PtMnSeS3 (Cm) by LDA => net magnetization 0.45 μB per atom
Nb2MnCu9 (P4/mmm) by HSE06 (remark: not the ground state) => net magnetization 0.84 μB per atom
intermetallic Mn7Ru (Im-3m) by rMS-RPBEl (remark: doubtful: the cell isn't fully relaxed) => net magnetization 1.14 μB per atom
intermetallic W3MoCu2Co10 (P4/mmm) by r2SCAN => net magnetization 0.32 μB per atom
VO2 (P21/c) by revTPSS => net magnetization 0.33 μB per atom
intermetallic WCo3 (Pm-3n), spins alternating (111) planes by PBEsol => net magnetization 0.00 μB per atom
tungsten vanadium oxide WV2O6 (C2), spins alternating (110) planes by r2SCAN => net magnetization 0.00 μB per atom
lead manganese gallium oxide Pb2MnGa2O6 (R-3m), at 5 GPa by LDA => net magnetization 0.40 μB per atom
vanadium indium oxide VIn3O6 (R3), spins alternating (10-11) planes by PBEsol => net magnetization 0.00 μB per atom
intermetallic Co2Ag2Cu3 (I4mm) by HSE06 => net magnetization 0.63 μB per atom
intermetallic NdMg2La (Fm-3m) by PBEsol (remark: not the ground state) => net magnetization 0.98 μB per atom
intermetallic Ni3Pt4Cu (P4/mmm) by LDA => net magnetization 0.32 μB per atom